{"formula": "cubic Al", "sg": "#225", "case": "substitutional Pd on the Al site at the 1/2⟨110⟩ 60° dislocation, Burgers vector 1/2⟨110⟩, line along ⟨110⟩, glide plane (111), one defect per 8.5 Å of line", "xc": "DFT-PBEsol", "distance from Pd to its nearest atom (in the bulk) [Å]": 2.80, "Löwdin charge of Pd (in the bulk) [e]": 0.50}
{"formula": "amorphous In-Ga-Zn oxide (In:Ga:Zn = 3:1:1)", "case": "O atom (bonded to 2 In and 1 Ga; 2.45 Å from the defect) at an O vacancy with one H 2.2 Å away (charge -1; as H on metal; the missing O was bonded to 2 In and 1 Zn; the metals nearest to the vacant site are In at 1.6 Å, Zn at 1.7 Å, In at 2.4 Å, Ga at 3.3 Å and In at 3.5 Å)", "xc": "DFT (r2SCAN)", "remark": "such values missed their lab check; a learned potential made the glass; it may ionize in a larger cell; metals trap two of the electrons, and in HSE06 such forms are almost never as stable as charge +1", "quadrupole coupling C_Q of ¹⁷O [MHz]": 5.31, "field-gradient asymmetry η": 0.62}
{"formula": "amorphous In-Ga oxide (In:Ga = 1:5)", "case": "Ga atom (bonded to 5 O; to 4 O without the defect; 3.76 Å from the defect) at an O vacancy (charge 0; the missing O was bonded to 3 Ga; nearest metals Ga at 1.4 Å, Ga at 1.7 Å, Ga at 2.1 Å, Ga at 3.1 Å and Ga at 3.6 Å)", "xc": "LAK on r2SCAN geometries", "remark": "such values missed their lab check; a learned potential made the glass", "quadrupole coupling C_Q of ⁷¹Ga [MHz]": -16.4}
{"formula": "homogeneous gas reaction in which RuOF4 and AlH(CH3)2 swap ligands to yield RuH(O)F3 and Al(CH3)2F", "xc": "ωB97X-D3(BJ)", "Al-F distance (new bond in the second product) [Å]": 1.67, "Al-F Mayer bond order (new bond in the second product)": 1.06, "Hirshfeld charge on the Al in the second product [e]": 0.65}
{"formula": "Si-O scission by HF with H3PO4 (aqueous, SiO2 modeled as the cluster Si(OSiH3)(OH)2-OH)", "case": "3 further explicit waters, etchant at 1 mol/L, its parts already together, associative path", "xc": "ωB97M-V/SMD//B3LYP-D4", "remark": "this method missed its lab check", "gas-phase electronic part of the Gibbs energy barrier at 25 °C [kJ/mol]": -74.8, "continuum solvation part of the Gibbs energy barrier at 25 °C [kJ/mol]": 53.8, "zero-point part of the Gibbs energy barrier at 25 °C [kJ/mol]": 15.2, "thermal enthalpy part of the Gibbs energy barrier at 25 °C [kJ/mol]": -5.6, "entropic (-TΔS) part of the Gibbs energy barrier at 25 °C [kJ/mol]": 68.0}
{"formula": "wurtzite GaN", "case": "Ca_Ga-As_N pair, charge +2, spin 1/2, about C1 symmetry, nucleus: As with 1 N at 1.88 Å and 2 Ga at 2.36 to 2.38 Å, part of the defect and with the most spin", "xc": "hybrid DFT (HSE06)", "remark": "the isotropic part lacks core polarization; in a test radical the isotropic part was over 25% off the all-electron value", "principal ⁷⁵As hyperfine value (smallest in size) [MHz]": -79.5, "principal ⁷⁵As hyperfine value (middle in size) [MHz]": -83.3, "principal ⁷⁵As hyperfine value (largest in size) [MHz]": 459}
{"formula": "the reaction CH3CH2OH* → CH3CH2O* + H* on Ir(111) precovered with 1.9 (MeCp) per nm²", "case": "1.61 nm² cell", "xc": "harmonic transition-state theory on RPBE//rev-vdW-DF2", "log10 of the backward rate constant in s⁻¹ (300 °C, per site at unit coverages)": 8.4}
{"formula": "amorphous In-Ga-Zn oxide (In:Ga:Zn = 1:4:1)", "case": "O atom (bonded to 2 In and 1 Ga; 2.46 Å from the defect) at interstitial H (charge -1; as a hydroxyl; nearest metals Zn at 2.4 Å, Ga at 2.5 Å, Zn at 2.6 Å, Ga at 2.6 Å and In at 3.1 Å)", "xc": "HSE06 on r2SCAN geometries", "remark": "such values missed their lab check; a learned potential made the glass; metals trap two of the electrons, and in HSE06 such forms are almost never as stable as charge +1; includes a lasting rearrangement of the glass", "quadrupole coupling C_Q of ¹⁷O [MHz]": 5.35}
{"formula": "amorphous multicomponent oxide with In, Ga and Zn cations in a mole ratio of 1:2:1", "case": "O atom (bonded to 2 Ga and 1 Zn; 2.65 Å from the defect) at interstitial H (charge -1; as H on metal; nearest metals Ga at 1.5 Å, Zn at 2.3 Å, Ga at 3.1 Å, Ga at 3.2 Å and Ga at 3.2 Å)", "xc": "DFT (r2SCAN)", "remark": "such values missed their lab check; a learned potential made the glass; usually not the lowest form at this charge", "quadrupole coupling C_Q of ¹⁷O [MHz]": 5.50, "field-gradient asymmetry η": 0.34}
{"formula": "argutite (GeO2)", "case": "Ir_Ge, in its lowest form at each charge", "xc": "DD-r2SCAN", "remark": "not checked against measurements", "transition level above valence band (+1/0) [eV]": 1.96, "pressure coefficient of the transition level's height above the valence band (+1/0) [meV/GPa]": 2, "pressure coefficient of the transition level's depth below the conduction band (+1/0) [meV/GPa]": 50}
{"formula": "sphalerite ZnSe", "case": "zinc vacancies, charge -2, no free-carrier scattering", "xc": "HSE06 (partly with r2SCAN force constants) + T-matrix and Boltzmann transport", "remark": "the same calculation in r2SCAN missed its lab check on dopants that give free carriers; the defect's scattering is probably a little low; a lower structure may have been missed; this charge state may not be the stable one", "lattice thermal conductivity at 300 K (1e17 defects/cm³) [W/(m K)]": 17.5, "lattice thermal conductivity at 300 K (1e18 defects/cm³) [W/(m K)]": 17.3, "lattice thermal conductivity at 300 K (1e19 defects/cm³) [W/(m K)]": 15.8, "lattice thermal conductivity at 300 K (1e20 defects/cm³) [W/(m K)]": 10.4, "lattice thermal conductivity at 300 K (1e21 defects/cm³) [W/(m K)]": 4.30}
{"formula": "a 2-atom Fe cluster on bare AlN(10-10)", "case": "lowest form found, unreacted with the surface", "xc": "rev-vdW-DF2", "remark": "the same calculation in r2SCAN+rVV10 missed its lab check", "binding energy per atom against isolated adatoms (positive if bound) [eV]": 0.76, "energy to detach one atom as an isolated adatom [eV]": 1.52, "energy per atom relative to the bulk metal [eV]": 1.73, "binding energy per atom against free atoms (positive if bound) [eV]": 3.30}
{"formula": "Si(110), with one H on each top Si atom", "case": "one impact of a neutral 25 eV Ar atom, incident along the normal, aimed at a point 0.1 Å from the highest Si atom, on a line that passes 0.91 Å from H 1.2 Å above the top and 0.10 Å from Si at the top, slab at 0 K, at the moment of the greatest force on the projectile", "xc": "r2SCAN molecular dynamics", "remark": "one trajectory, not a mean", "force on the projectile [eV/Å]": 32.9, "distance from the projectile to the nearest Si atom [Å]": 1.56, "depth of the projectile (below the host's highest atom, negative above it) [Å]": -1.31, "kinetic energy of the projectile [eV]": 7.79}
{"formula": "bare Co(0001)", "case": "ordered monolayer of the alcohol C10H5F17O (R-OH → RO* + ½ H2, R = 1H,1H,2H,2H-perfluorodecyl), 2.72 molecules per nm², 1 per cell", "xc": "rev-vdW-DF2", "remark": "not checked against measurements", "reaction energy per molecule (from the uncoated surface and the gas, negative if favourable) [eV]": -1.36, "reaction energy per area (from the uncoated surface and the gas, negative if favourable) [eV/nm²]": -3.7, "work function of the uncoated surface [eV]": 5.23}
{"formula": "initially bare amorphous InGaZnO4, then modified (added HBr: 3.4 per nm²)", "case": "recoil ejection of Br from the surface, kick along the outward normal to the Br atom, which has 1 Br-In bond to the surface and is outermost, 1.16 nm² cell at 0 K, one trajectory after a recoil of 4.614 eV", "xc": "r2SCAN molecular dynamics", "remark": "the fragment may still share charge with the slab where its flight was stopped; a learned potential made the glass", "rise of the Br (at 155.8 fs) [Å]": 3.51}
{"formula": "V_O near the a-Y2O3/a-SiO2 interface", "case": "2.7 Å into the amorphous Y2O3 from interface 1, at a site bonded to 4 Y", "xc": "DFT (r2SCAN)", "remark": "one site in one model; not converged with the cell's size; the same calculation in HSE06 missed its lab check", "effective correlation energy U (charge -1) [eV]": 0.68}